| crystal | space group | system | functional | result |
|---|---|---|---|---|
| Ti2NbMo3 | Pm, monoclinic | - | GGA-PBEsol | N(E) within ~0.4 eV of E_F 0.920 states/eV per atom |
| Zr4V3CrGe4 | C2/m, monoclinic | external pressure of 10 GPa | LDA | N(E) within ~0.4 eV of E_F 0.509 states/eV per atom |
| La6Zn4AlGa | I4/mmm, tetragonal | - | r2SCAN+SOC | N(E) within ~0.4 eV of E_F 0.870 states/eV per atom |
| AuZn | Pmma | on the lattice of AuAg | GGA-PBEsol | N(E) within ~0.4 eV of E_F 0.318 states/eV per atom; maximum zone-centre phonon frequency ω_max of the modelled cell 135.6 1/cm |
| Pd5PtGe3 | Amm2 | - | r²SCAN | N(E) within ~0.4 eV of E_F 0.229 states/eV per atom; maximum zone-centre phonon frequency ω_max of the modelled cell 239.0 1/cm; mixing energy relative to Pt2Ge and Pd2Ge in the P-62m structure -22.07 meV/atom |
| Sc2AgF8 | C2/m, monoclinic | - | GGA-PBEsol | N(E) within ~0.4 eV of E_F 0.204 states/eV per atom; VRH shear modulus G 31.80 GPa; Young's modulus E in the Hill approximation 83.68 GPa; Poisson's ratio (Voigt–Reuss–Hill average) 0.316; longitudinal sound velocity v_l (polycrystalline) 5.315 km s⁻¹; transverse acoustic velocity v_T in polycrystalline form 2.757 km s⁻¹ |
| Ni5AuSn6 | R-3, rhombohedral | external pressure of 4 GPa | r2SCAN+rVV10+SOC | N(E) within ~0.4 eV of E_F 0.430 states/eV per atom |
| Sr2Zn4AlInSi2 | C2 | - | rev-vdW-DF2 | N(E) within ~0.4 eV of E_F 0.235 states/eV per atom |
| MgCd2TeSe2 | C2/m | - | r²SCAN | N(E) within ~0.4 eV of E_F 0.096 states/eV per atom; maximum zone-centre phonon frequency ω_max of the modelled cell 231.1 1/cm |
| TaNbNi | P4/nmm, tetragonal | - | optPBE-vdW | N(E) within ~0.4 eV of E_F 0.881 states/eV per atom |
| Rh4Cu | I4/m, tetragonal | - | r²SCAN | N(E) within ~0.4 eV of E_F 1.237 states/eV per atom |
| Ti2Mo2Se5Te3 | P3m1, trigonal | - | rVV10 | N(E) within ~0.4 eV of E_F 0.429 states/eV per atom |
| Pt2InF8 | C2/m, monoclinic | +3% biaxial (010) strain at constant perpendicular cell length | GGA-PBEsol | N(E) within ~0.4 eV of E_F 0.252 states/eV per atom |
| Y2MnRe3Al4C2 | Fmmm, orthorhombic | - | AM05 | N(E) within ~0.4 eV of E_F 0.554 states/eV per atom; spin polarisation near the Fermi level -2.26 %; max. atomic spin moment m_s 1.599 μ_B |
| HfZrV10 | C2/m, monoclinic | - | LDA | N(E) within ~0.4 eV of E_F 1.649 states/eV per atom |
| Y6C3Se2S | C2/m | at 1.5 GPa | GGA-PBEsol | N(E) within ~0.4 eV of E_F 0.155 states/eV per atom |